1. Ga-Zn-O in the amorphous phase (Ga:Zn at. ratio 5:1), O atom (bonded to 2 Ga and 1 Zn; 2.77 Å from the defect) at an O vacancy holding one H (charge +1; as H on metal; the missing O was bonded to 2 Ga and 1 Zn; nearest metals Ga at 1.7 Å, Zn at 2.0 Å, Ga at 2.5 Å, Ga at 2.8 Å and Ga at 3.2 Å): r²SCAN (remark: such values missed their lab check; a learned potential made the glass) electric quadrupole coupling constant C_Q of the O-17 nucleus 5.54 MHz, asymmetry ηQ of the quadrupole coupling tensor 0.62
2. Ga-Zn-O in the amorphous phase (Ga:Zn at. ratio 1:5), O atom (bonded to 1 Ga and 2 Zn; 3.53 Å from the defect) at an O vacancy with one H 2.5 Å away (charge -1; as H on metal; the missing O was bonded to 1 Ga and 3 Zn; the metals nearest to the vacant site are Ga at 1.6 Å, Zn at 1.6 Å, Zn at 1.7 Å, Zn at 2.5 Å and Ga at 3.2 Å): r²SCAN (remark: such values missed their lab check; a learned potential made the glass; metals trap two of the electrons, and in HSE06 such forms are almost never as stable as charge +1) electric quadrupole coupling constant C_Q of the O-17 nucleus 3.69 MHz, asymmetry ηQ of the quadrupole coupling tensor 0.38
3. amorphous oxide with a metal composition of In:Ga:Zn = 3:2:1, O atom (bonded to 1 In, 1 Ga and 1 Zn at 1.82 to 2.23 Å), non-defective cell, melt-quench realization 7: LAK on r2SCAN geometries (remark: such values missed their lab check; a learned potential made the glass) electric quadrupole coupling constant C_Q of the O-17 nucleus -3.39 MHz
4. amorphous In-Ga oxide (In:Ga = 1:2), O atom (bonded to 3 Ga; 3.65 Å from the defect) at interstitial H (charge -1; as a hydroxyl; nearest metals Ga at 2.5 Å, Ga at 2.6 Å, In at 2.7 Å, In at 3.2 Å and Ga at 3.2 Å): HSE06 on r2SCAN geometries (remark: such values missed their lab check; a learned potential made the glass; metals trap two of the electrons, and in HSE06 such forms are almost never as stable as charge +1) electric quadrupole coupling constant C_Q of the O-17 nucleus 5.06 MHz
5. amorphous oxide with a metal composition of In:Ga:Zn = 1:4:1, O atom (bonded to 1 In and 2 Ga; 2.99 Å from the defect) at interstitial H (charge -1; as a hydroxyl; nearest metals Ga at 2.5 Å, Ga at 2.5 Å, Ga at 2.7 Å, Ga at 2.9 Å and Zn at 2.9 Å): LAK on r2SCAN geometries (remark: such values missed their lab check; a learned potential made the glass; metals trap two of the electrons, and in HSE06 such forms are almost never as stable as charge +1; includes a lasting rearrangement of the glass) electric quadrupole coupling constant C_Q of the O-17 nucleus 3.94 MHz
6. In-Ga-O in the amorphous phase (In:Ga at. ratio 2:1), O atom (bonded to 3 In and 1 Ga at 2.01 to 2.26 Å), non-defective cell, melt-quench realization 8: LAK on r2SCAN geometries (remark: such values missed their lab check; a learned potential made the glass) electric quadrupole coupling constant C_Q of the O-17 nucleus -2.29 MHz
7. amorphous-phase Ga₂O₃, O atom (bonded to 3 Ga; 1.94 Å from the defect) at an O vacancy (charge 0; the missing O was bonded to 3 Ga; nearest metals Ga at 2.1 Å, Ga at 2.1 Å, Ga at 2.3 Å, Ga at 3.0 Å and Ga at 3.2 Å): LAK on r2SCAN geometries (remark: such values missed their lab check; a learned potential made the glass) electric quadrupole coupling constant C_Q of the O-17 nucleus 5.28 MHz
8. amorphous oxide with a metal composition of In:Ga:Zn = 5:1:6, O atom (bonded to 1 In, 1 Ga and 1 Zn; 1.85 Å from the defect) at interstitial H (charge +1; as a hydroxyl; nearest metals Ga at 2.6 Å, In at 2.7 Å, In at 2.8 Å, In at 2.9 Å and Zn at 3.3 Å): r²SCAN (remark: such values missed their lab check; a learned potential made the glass) electric quadrupole coupling constant C_Q of the O-17 nucleus 3.31 MHz, asymmetry ηQ of the quadrupole coupling tensor 0.67
9. amorphous oxide with a metal composition of In:Ga:Zn = 4:1:1, O atom (bonded to 3 In and 1 Zn at 2.09 to 2.48 Å), non-defective cell, melt-quench realization 5: r2SCAN with semicore states (remark: such values missed their lab check; a learned potential made the glass) electric quadrupole coupling constant C_Q of the O-17 nucleus -3.11 MHz
10. In-Zn-O in the amorphous phase (In:Zn at. ratio 5:1), O atom (bonded to 3 In; to 4 In without the defect; 1.37 Å from the defect) at interstitial H (charge -1; as a hydroxyl; nearest metals Zn at 2.4 Å, In at 2.6 Å, In at 2.6 Å, In at 2.7 Å and In at 2.9 Å): HSE06 on r2SCAN geometries (remark: such values missed their lab check; a learned potential made the glass; metals trap two of the electrons, and in HSE06 such forms are almost never as stable as charge +1; includes a lasting rearrangement of the glass) electric quadrupole coupling constant C_Q of the O-17 nucleus 3.82 MHz
11. In-Zn-O in the amorphous phase (In:Zn at. ratio 1:3), O atom (bonded to 1 In and 3 Zn at 1.96 to 2.37 Å), non-defective cell, melt-quench realization 6: r2SCAN with semicore states (remark: such values missed their lab check; a learned potential made the glass) electric quadrupole coupling constant C_Q of the O-17 nucleus -1.87 MHz
12. amorphous Ga-Zn oxide (Ga:Zn = 1:1), O atom (bonded to 1 Ga and 2 Zn at 1.79 to 1.89 Å), defect-free, quenched sample 8: LAK on r2SCAN geometries (remark: such values missed their lab check; a learned potential made the glass) electric quadrupole coupling constant C_Q of the O-17 nucleus 4.02 MHz
13. In-Ga-O in the amorphous phase (In:Ga at. ratio 1:1), O atom (bonded to 2 In and 1 Ga at 1.90 to 2.12 Å), non-defective cell, melt-quench realization 6: LAK on r2SCAN geometries (remark: such values missed their lab check; a learned potential made the glass) electric quadrupole coupling constant C_Q of the O-17 nucleus 4.38 MHz
14. Ga-Zn-O in the amorphous phase (Ga:Zn at. ratio 1:2), O atom (bonded to 2 Ga and 1 Zn at 1.81 to 1.97 Å), non-defective cell, melt-quench realization 3: r2SCAN with semicore states (remark: such values missed their lab check; a learned potential made the glass; the sign means little, as η is near 1) electric quadrupole coupling constant C_Q of the O-17 nucleus -5.20 MHz
15. In-Ga-O in the amorphous phase (In:Ga at. ratio 3:1), O atom (bonded to 2 In and 2 Ga; 3.35 Å from the defect) at an O vacancy (charge 0; the missing O was bonded to 3 In; nearest metals In at 1.6 Å, In at 1.8 Å, In at 2.3 Å, Ga at 3.6 Å and In at 3.8 Å): LAK on r2SCAN geometries (remark: such values missed their lab check; a learned potential made the glass) electric quadrupole coupling constant C_Q of the O-17 nucleus 1.69 MHz
16. In-Ga-O in the amorphous phase (In:Ga at. ratio 1:5), O atom (bonded to 1 In and 2 Ga; 2.84 Å from the defect) at an O vacancy holding two H (charge 0; as two H on metals; the missing O was bonded to 3 Ga; nearest metals Ga at 1.9 Å, Ga at 2.0 Å, Ga at 2.1 Å, Ga at 3.7 Å and Ga at 3.9 Å): r²SCAN (remark: such values missed their lab check; a learned potential made the glass) electric quadrupole coupling constant C_Q of the O-17 nucleus 5.48 MHz, asymmetry ηQ of the quadrupole coupling tensor 0.68